Calculated properties

The reaction Ru(EtCp)(NC4H4) → C11H12NRu* + H* (by C-H scission, on the surface's metal atoms; Ru(EtCp)(NC4H4) = (ethylcyclopentadienyl)(pyrrolyl)ruthenium) at a full inhibitor layer of aniline (bound by aniline → C6H6N* + ½ H2; 4.5 per nm²), less one molecule per cell, on bare TiN(100) surface (1.78 nm² cell, gas at 10 Pa) was studied in transition-state theory on optB88-vdW//r2SCAN+rVV10 (remark: not checked against measurements; other bonds change too; with estimated vibrations), where its log10 of the reverse rate constant in s⁻¹ (250 °C) equals 10.8.
The reaction C4H9S* → C4H8 + S* + H* at a full inhibitor layer of butanethiol (bound by BuSH + OH* → C4H9S* + H2O; 3.8 per nm²) on hydroxylated monoclinic HfO2(-111), with 2.3 terminal OH and 2.3 bridging OH per nm² (1.31 nm² cell) was studied in r2SCAN+rVV10, where its H-O distance at the transition state (a bond that the reaction forms) equals 1.21 Å, its S-C distance at the transition state (a bond that the reaction breaks) equals 2.63 Å, its C-H distance at the transition state (a bond that the reaction breaks) equals 1.45 Å and its lower bound on the transition state's imaginary frequency equals 1195 cm-1.
Mo(CO)6 adsorbed on a full inhibitor layer of octylphosphonic acid (bound by OctPO3H2 + OH* → PC8H18O3* + H2O; 4.1 per nm²), less one molecule per cell, on amorphous SiO2 surface bearing 4.1 OH groups per nm² (1.45 nm² cell) was studied in r2SCAN+rVV10 (remark: not checked against measurements; one patch of a glass that a learned potential made; the reference layer relaxed to a lower form; the slab has a lower form), where its molecular adsorption energy (negative if bound) equals -0.48 eV.
Within transition-state theory on rev-vdW-DF2//r2SCAN+rVV10, tetrakis(dimethylamido)hafnium adsorbed on a full inhibitor layer of aniline (bound by aniline → C6H6N* + ½ H2; 3.5 per nm²), less one molecule per cell, on W(110), with half a layer of O in threefold hollows (2×1) (1.70 nm² cell) (remark: not checked against measurements; with estimated vibrations) is found to have a Arrhenius activation energy of molecular desorption (250 °C) of 0.78 eV, a log10 of the rate constant of molecular desorption in s⁻¹ (150 °C) of 9.7, a log10 of the rate constant of molecular desorption in s⁻¹ (250 °C) of 11.5 and a log10 of the rate constant of molecular desorption in s⁻¹ (350 °C) of 12.7.
The reaction HfCp2Me2 → C12H15Hf* + H* (by C-H scission; HfCp2Me2 = bis(cyclopentadienyl)dimethylhafnium) at a full inhibitor layer of trimethoxy(propyl)silane (bound by Si(nPr)(OMe)3 → SiC6H15O3* + ½ H2; 1.9 per nm²) on bare Ru(0001) surface (1.57 nm² cell, gas at 10 Pa) was studied in transition-state theory on rev-vdW-DF2//r2SCAN+rVV10 (remark: not checked against measurements; an unconfirmed saddle; the inhibitors move aside, over an unknown barrier; with estimated vibrations), where its Arrhenius activation energy of the reaction from the adsorbed state (250 °C) equals 1.15 eV, its log10 of the rate constant of the reaction from the adsorbed state in s⁻¹ (250 °C) equals -0.5, its log10 of the reverse rate constant in s⁻¹ (250 °C) equals 4.7 and its log10 of the reaction probability per collision (250 °C) equals -13.9.
Within optB88-vdW//r2SCAN+rVV10, the reaction [C4H9S]* + HfCl4 → Cl* + [C4H9S]HfCl3 at a full inhibitor layer of butanethiol (bound by BuSH → C4H9S* + ½ H2; 5.6 per nm²) on bare Cu(110) surface (1.08 nm² cell) (remark: not checked against measurements) is found to have a reaction energy (from the separated reactants to the separated products) of 1.10 eV.